DFT results

compound; symmetry; system; functional; remark; result
Np2Se5; P42/nmc; Sb substituting for Se (4-fold site), 5% Sb; PBEsol; -; "near-Fermi-level density of states (DOS, window half-width ≈ 0.4 eV) 1.849 states/eV per atom; spin polarization around the Fermi energy 85.60 %; net μ_spin per cell 25.07 Bohr magnetons; largest single-site spin moment (m_max) 3.260 Bohr magnetons"
zirconium iridium nitride Zr3IrN; Cmcm, #63; neutral Zr vacancy (V_Zr) (14-fold site), 30-atom cell; PBEsol; -; near-Fermi-level density of states (DOS, window half-width ≈ 0.4 eV) 0.705 states/eV per atom
strontium ruthenium manganese oxide Sr4RuMnO8; Cmmm, #65; N dopant on an O site (N_O) (next to 1 Mn), 1 in 16; PBEsol; not the ground state; "near-Fermi-level density of states (DOS, window half-width ≈ 0.4 eV) 0.353 states/eV per atom; net μ_spin per cell 10.89 Bohr magnetons; largest single-site spin moment (m_max) 2.451 Bohr magnetons"
hafnium zirconium vanadium nitride Hf5ZrV2N8; P4mm, #99; -; PBEsol; -; near-Fermi-level density of states (DOS, window half-width ≈ 0.4 eV) 0.489 states/eV per atom
TiMo3S6Te2; P1, #1; neutral S vacancy (V_S) (site 5 of 6), 24-atom cell; HSE06+D3(BJ); -; near-Fermi-level density of states (DOS, window half-width ≈ 0.4 eV) 0.343 states/eV per atom
Sc6Ru5Fe; C2/m; -; HSE12s; -; "near-Fermi-level density of states (DOS, window half-width ≈ 0.4 eV) 0.462 states/eV per atom; spin polarization around the Fermi energy -10.38 %; largest single-site spin moment (m_max) 3.459 Bohr magnetons"
Zr2TiSe3Te3; Cm, #8; Bi dopant on a Se site (Bi_Se) (next to 3 Zr), 1 in 9; r2SCAN; -; near-Fermi-level density of states (DOS, window half-width ≈ 0.4 eV) 0.314 states/eV per atom
Ca8As5Se; I-4, #82; Bi dopant on an As site (Bi_As) (site 1 of 2), 1 in 10; LDA; -; near-Fermi-level density of states (DOS, window half-width ≈ 0.4 eV) 0.424 states/eV per atom